Computed values

r2SCAN+D3(BJ)-ATM predicts that SrMoS4 (I4_1/a) has a calculated min. direct gap of 1.039 eV.

HSE gives Al3As2Sb (P31m) a calculated min. direct gap of 1.581 eV.